| Formula | Case | Functional | Remark | Segregation energy from a substitutional site in bulk Rh (negative if bound) (most stable site) [eV] |
|---|---|---|---|---|
| Sn at the Σ7 symmetric tilt GB with (321) boundary plane and [-111] rotation axis in fcc Rh | solute concentration at the boundary of 1 atom/0.81 nm² | r2SCAN meta-GGA | this method missed its lab check | -0.28 |